{"formula": "BaNi3Li2", "sg": "P6/mmm", "xc": "HSE12s", "DOS near EF (about ±0.2 eV) [states/eV per atom]": 0.229}
{"formula": "ZnGa2Se2", "sg": "R-3m", "xc": "DFT-r2SCAN", "bulk modulus K [GPa]": 18}
{"formula": "KRbAuBr3I", "sg": "Pm", "xc": "DFT-r2SCAN", "ρ_calc [g/cc]": 4.302, "mean nearest-neighbour distance [Å]": 2.860, "cell parameter a [Å]": 7.608, "b [Å]": 4.462, "unit-cell edge length c [Å]": 7.841, "conventional-cell β [deg]": 93.75}
{"formula": "ScCu2Zn", "sg": "Fm-3m", "case": "cell parameters taken from ScAu2Zn", "xc": "optB88-vdW", "calculated energy band gap [eV]": 0.0}
{"formula": "CdSnAs2", "sg": "P-4m2", "case": "-1.2% biaxial strain in the (001) plane", "xc": "mBJ", "calculated energy band gap [eV]": 0.0, "observed": "unstrained CdSnAs2 (chalcopyrite, I-42d): band gap 0.26 eV (0 K)"}
{"formula": "SiTe2", "sg": "I-42d", "xc": "DFT-PBEsol", "cell volume per atom [A^3/atom]": 32}
{"formula": "ordered Hg0.5Zn0.5S", "sg": "Pna2_1", "case": "(001) plane strained biaxially by +2%", "xc": "DFT-r2SCAN", "E(ε) − E(0) [meV per atom]": 6.669, "average in-plane normal stress (+ tensile, − compressive) [GPa]": 2.333}
{"formula": "Sn5C", "sg": "P-6m2", "xc": "DFT-HSE06", "calculated energy band gap [eV]": 0.0}
{"formula": "In2AlGaN3Sb", "sg": "Pm", "xc": "DFT-r2SCAN", "ρ_calc [g/cc]": 6.025, "mean nearest-neighbour distance [Å]": 2.062, "cell parameter a [Å]": 5.922, "b [Å]": 3.556, "unit-cell edge length c [Å]": 6.415, "conventional-cell β [deg]": 90.08}
{"formula": "MAX-phase V2GaC", "case": "ε = +3.6% along [11-20], all other strain components zero", "xc": "DFT-r2SCAN", "softest optical mode frequency at q = 0 (negative if unstable) [cm^-1]": 93.76}
{"formula": "YClBr2", "sg": "C2/m", "case": "(001) plane strained biaxially by +1.5%", "xc": "DD-r2SCANH", "calculated energy band gap [eV]": 7.1}
{"formula": "Ta8MnMo", "sg": "P-1", "case": "external pressure of 2.5 GPa", "xc": "DFT-HSE06", "calculated energy band gap [eV]": 0.0}
{"formula": "CaAu2Si", "sg": "R-3m", "xc": "DFT-PBEsol", "remark": "doubtful", "basal-plane ρe-ph at 300 K [uOhm cm]": 21.04, "ρph(300 K) along c [uOhm cm]": 158.6, "λe-ph": 1.093, "300 K electron mean free path [nm]": 3.967}
{"formula": "ordered TiSi0.5Ge0.5", "sg": "Pm", "xc": "HSE12s", "calculated energy band gap [eV]": 0.0}
{"formula": "Zr2VB4", "sg": "Immm", "case": "-1.2% biaxial strain in the (001) plane", "xc": "DFT-r2SCAN", "remark": "without LO-TO splitting", "maximum zone-center phonon frequency (no LO-TO splitting) [cm^-1]": 875}
{"formula": "NaRb2TlCl6", "sg": "R-3", "xc": "vdW-DF3-opt1", "cell volume per atom [A^3/atom]": 28}
{"formula": "Be2CdSSe2", "sg": "Cmc2_1", "xc": "PET-MAD-S 1.6 (machine-learned potential)", "softest optical mode frequency at q = 0 (negative if unstable) [cm^-1]": 61.03}
{"formula": "Sn2Be2SSe3", "sg": "P3m1", "xc": "TM", "remark": "doubtful: the cell isn't fully relaxed", "formation energy per atom [eV atom⁻¹]": -0.5}
{"formula": "rock-salt BeTe", "xc": "DFT-PBEsol", "cell volume per atom [A^3/atom]": 19}
{"formula": "ScSeCl", "sg": "Pmmn", "xc": "rVV10", "cell volume per atom [A^3/atom]": 25}
{"formula": "omega-Nb", "sg": "P6/mmm", "case": "-1.5% uniaxial strain parallel to [1-100]", "xc": "EAM (force field)", "softest optical mode frequency at q = 0 (negative if unstable) [cm^-1]": -183.3}
{"formula": "Fr2WOCl5", "sg": "I4mm", "case": "biaxially strained by +3% in the (001) plane, cell otherwise fixed", "xc": "DFT-r2SCAN", "E(ε) − E(0) [meV per atom]": 4.076, "average in-plane normal stress (+ tensile, − compressive) [GPa]": 0.588}
{"formula": "9R-BaRuO3", "sg": "R-3m", "case": "+1.6% uniaxial strain along [0001]", "xc": "DFT-r2SCAN", "softest optical mode frequency at q = 0 (negative if unstable) [cm^-1]": 60.55}
{"formula": "YCoNi3Sn", "sg": "P2/m", "xc": "DFT-r2SCAN", "remark": "doubtful: a missing or small moment may come from starting with too little spin, or none", "average distance between Ni and its 8 nearest neighbours [Å]": 2.533, "average distance between Co and its 8 nearest neighbours [Å]": 2.463}